PbSe (Fm-3m), (110) surface, 17.5 Å slab, relaxed in the 1×1 cell, cut between atomic planes 2.18 Å apart, with Pb and Se outermost on both sides, for the Pb atom 0.04 Å below the outermost atom by r2SCAN → outward relaxation relative to the bulk-terminated position -0.14 Å, in-plane displacement from the bulk position 0.27 Å, Bader charge 0.88 e, shortest Pb-Se interatomic distance 2.819 Å
a-In–Ga–Zn–O with cation ratio In:Ga:Zn = 1:3:2, O atom (bonded to 1 In and 2 Ga at 1.81 to 2.17 Å), quenched, defect-free, sample ID 6 by r2SCAN (remark: such values missed their lab check; a learned potential made the glass) → ¹⁷O C_Q 4.83 MHz, asymmetry parameter of the nuclear quadrupole interaction 0.14
clean m-HfO2(001), As atom (bonded to 3 H, and to Hf of the surface) of intact adsorbed AsH3, coverage 0.95 × 10¹⁴ cm⁻² by r²SCAN ΔSCF on r²SCAN+rVV10 geometries (remark: not checked against measurements; the surface is metastable, as it has a lower form) → As 3d5/2 CLS relative to As coordinated to 3 H in an isolated AsH3 molecule -0.17 eV, initial-state As 3d5/2 chemical shift referenced to As bonded to 3 H atoms in the free AsH3 molecule 1.50 eV, screening contribution to the As 3d5/2 binding energy shift with respect to As bound to 3 H atoms in gaseous AsH3 -1.67 eV
TiAl3 (#139), diffusion of interstitial bromine, Br on the Al site with that Al atom displaced, fastest direction, in the (001) plane, 1 bar Br2, dilute limit, no compound formation by RPBE + harmonic transition-state theory on rescaled r²SCAN geometries and vibrations (remark: not checked against measurements; one saddle of the network is mostly a move of host atoms, with an assumed prefactor) → common logarithm of the permeability coefficient in atoms per metre per second at 100 °C -60.2, common logarithm of the permeability coefficient in atoms per metre per second at 400 °C -25.7, common logarithm of the permeability coefficient in atoms per metre per second at 800 °C -9.6